Compound & Symmetry & Functional & Volume [Å³ per atom] \\
\hline
Sc2PtAu & Pmc21 & r²SCAN & 19.3 \\